Calculated properties

Formula & Symmetry & System & Theory & Remark & Result \\
\hline
wurtzite AlN & P63mc & B on Al's site next to a vacancy of N, net spin 1 μB at charge +2 and 0 μB at charge +1 & DD-r2SCAN & - & (+2/+1) CTL above the VBM 2.03 eV; (+2/+1) CTL below the CBM 4.62 eV \\
ordered Hf0.5Zr0.5O2 & Pc & N incorporated on the O sublattice next to Ta incorporated on the Hf sublattice, ordered phase of the alloy, minimum-energy defect configuration at each q & r²SCAN & not checked against measurements & (-1/-2) CTL above the VBM 4.34 eV; pressure coefficient of the energy separation from the VBM up to the (-1/-2) level 25 meV/GPa; pressure coefficient of the energy separation from the (-1/-2) level up to the CBM -12 meV/GPa \\
monoclinic zirconia & P2_1/c & Ta incorporated on the Zr sublattice next to H at an interstitial site, most stable configuration of each charge state & HSE & the pair may not be bound; not checked against measurements & (+2/0) CTL above the VBM 3.74 eV; pressure coefficient of the energy separation from the VBM up to the (+2/0) level -1 meV/GPa; pressure coefficient of the energy separation from the (+2/0) level up to the CBM -2 meV/GPa \\
CuAu-I ordered In0.5Ga0.5As & - & Be incorporated on the Ga sublattice next to an As vacancy, ordered phase of the alloy, minimum-energy defect configuration at each q & HSE & not checked against measurements & (+2/0) CTL above the VBM 0.07 eV; pressure coefficient of the energy separation from the VBM up to the (+2/0) level -108 meV/GPa; pressure coefficient of the energy separation from the (+2/0) level up to the CBM 211 meV/GPa \\
4H-silicon carbide & P6_3mc & As incorporated on the Si sublattice next to Cl incorporated on the C sublattice, on the hexagonal C and hexagonal Si sites, net moment 0 μB at charge 0 and 1 μB at charge -1 & r²SCAN & depends on the cell's size; one charge would lose its carrier to a band; this method missed its lab check & (0/-1) CTL above the VBM 2.62 eV; (0/-1) CTL below the CBM -0.02 eV \\
low-density a-SiO2 with one extra Ga atom & - & energetically preferred site of each cell, arithmetic mean over cells & r²SCAN & not checked against measurements; the glass is a bond-switching model & (+1/0) CTL above the VBM 4.65 eV \\
YAl3N4 & Cm & Cd on Y's site, an ordered alloy & r2SCAN with HSE06 band edges & the host's gap may be too narrow; this method missed its lab check & (0/-1) CTL above the VBM 1.22 eV; (0/-1) CTL below the CBM 2.49 eV \\
Al8SbAs7 & F-43m & interstitial C, an ordered alloy & r2SCAN with HSE06 band edges & a charge may not be stable; a lower state may be missing & (-1/-2) CTL above the VBM 1.62 eV; (-1/-2) CTL below the CBM 0.04 eV \\
β-silicon nitride & - & C incorporated on the Si sublattice next to a N vacancy, on N bonded to 3 Si at 1.74 Å on average, magnetization 1 μB per cell at charge 0 and 0 μB per cell at charge -1, not the lowest-energy form at charge 0 & DD-r2SCAN & - & (0/-1) CTL above the VBM 4.22 eV; (0/-1) CTL below the CBM 2.73 eV \\
tetragonal ordered Mg0.5Zn0.5Se & P-4m2 & Cr incorporated on the Zn sublattice, atomically ordered alloy & HSE & less sure for a partly filled d or f shell; the host's gap may be too narrow; this method missed its lab check & (+1/0) CTL above the VBM 0.75 eV; (+1/0) CTL below the CBM 2.19 eV; (0/-1) CTL above the VBM 2.48 eV; (0/-1) CTL below the CBM 0.46 eV \\
ferroelectric orthorhombic hafnium oxide & - & W incorporated on the Hf sublattice, net magnetization 0 μB (q = +2), 1 μB (q = +1) & r²SCAN & this method missed its lab check & (+2/+1) CTL above the VBM 2.39 eV; (+2/+1) CTL below the CBM 2.55 eV \\
rhombohedral lanthanum aluminate & - & Sc incorporated on the Al sublattice, most stable configuration of each charge state & HSE & not checked against measurements & (+1/0) CTL above the VBM 0.11 eV \\
Ni atom inserted into amorphous MgSiO3 & - & energetically preferred site of each cell, arithmetic mean over cells & HSE06 on r2SCAN geometries & not checked against measurements; a learned potential made the glass; charge or spin leaves the guest in some cells; inside a band & (+3/+2) CTL above the VBM -0.42 eV \\
orthorhombic silicon carbodiimide nitride (Si2CN4) & Aea2 & Co at an interstitial site & r2SCAN with HSE06 band edges & a lower state may be missing; less sure for a partly filled d or f shell; a charge may not be stable; the host's gap may be too narrow & (0/-1) CTL above the VBM 3.91 eV; (0/-1) CTL below the CBM 1.87 eV; (-1/-2) CTL above the VBM 4.04 eV; (-1/-2) CTL below the CBM 1.73 eV \\
tetragonal hafnium silicate (HfSiO4) & I4_1/amd & Si-on-Hf antisite next to H at an interstitial site, most stable configuration of each charge state & DD-r2SCAN & not checked against measurements & (+1/-1) CTL above the VBM 4.77 eV; pressure coefficient of the energy separation from the VBM up to the (+1/-1) level 44 meV/GPa; pressure coefficient of the energy separation from the (+1/-1) level up to the CBM -20 meV/GPa \\
an extra Sn atom in phosphosilicate glass with one P to eight Si & - & mean over cells' lowest sites & HSE06 on r2SCAN geometries & not checked against measurements; the glass is a bond-switching model & (+2/0) CTL above the VBM 3.51 eV \\